compound; symmetry; case; experiment; theory; remark; electron affinity [eV]
Li₂TaNbO₆(010) slab; Amm2, orthorhombic; 13.1 Å thick; -; LDA; -; 4.67
ScBiSb₂Te₆; -; V_{Te}⁰ center (site 3 of 6) in a sheet, 20 atoms per supercell; -; HSE06; doubtful; 4.29
MnSb₂F₁₂; -; free-standing 2D crystal; -; PBEsol; -; 6.17
SiGe(112̄0) slab; P3m1, trigonal; hydrogen-terminated film, 4.0 Å thick; -; LDA; -; 3.12
clausthalite (lead selenide); -; (001) surface, 12.4 Å thick; PbSe (Fm-3m): electron affinity 4.2 eV; r²SCAN; -; 3.26
InGaAlP₃(112̄0) slab; P3m1, trigonal; 4.0 Å thick; -; PBE; -; 3.70
SnGe₂O₆(001) slab; C2/c, monoclinic; 10.6 Å thick; -; PBE+D3(BJ); -; 6.13
SnGe(101̄0) slab; P6₃mc, hexagonal; hydrogen-terminated film, 11.1 Å thick; -; LDA; -; 3.97
Bi2Sb2SeSTe4; -; sheet; -; r²SCAN; -; 4.40
PbCdSeTe; R3m; (11-20) surface, 8.5 Å film; -; HSE06; -; 3.61
ZrSeS; -; free-standing 2D crystal; -; PBE; -; 5.29
WMoO₆; Amm2, orthorhombic; free-standing 2D crystal, layer count 1; -; r2SCAN+rVV10; doubtful; 8.68
SnGeSe₂; P2₁/m, monoclinic; free-standing 2D crystal, layer count 1; -; vdW-DF-cx; doubtful; 3.26
antifluorite lithium sulfide(110) slab; -; 10.1 Å thick; -; PBEsol; -; 2.04
TaNSe(010) slab; P2₁/c, monoclinic; 5.7 Å thick; -; PBEsol; -; 5.52
CdCl2-type cobalt chloride; -; free-standing 2D crystal, number of layers: 2; -; PBE+U; -; 4.51
In₄AlGaAs₆(010) slab; Cm, monoclinic; 18.9 Å thick; -; PBE; -; 4.11
HfZrO₄ (HZO); P2₁, monoclinic; (100) surface, 10.1 Å thick; -; AM05; -; 3.49
In₂S₃ (indium sulfide); R3̄m, rhombohedral; free-standing 2D crystal, number of layers: 3; -; HSE06; -; 5.65
2H-WTe2; P63/mmc; sheet, 4 layers; -; rVV10; -; 3.88
K₂NaCl₃(112̄0) slab; P3̄m1, trigonal; 8.6 Å thick; -; HSE06@PBE; -; 1.39
HfSnS₂Se₂; P2/m, monoclinic; free-standing 2D crystal, layer count 1; -; r2SCAN+rVV10; -; 6.20
CsNiCl₃ (cesium nickel chloride); P6₃/mmc, hexagonal; (112̄0) surface, 7.1 Å thick; -; vdW-DF2; -; 4.24
ZrO2; Pnma; (010) surface, 5.1 Å film; ZrO2 (phase not stated): electron affinity 2.07 eV; PBEsol; -; 2.20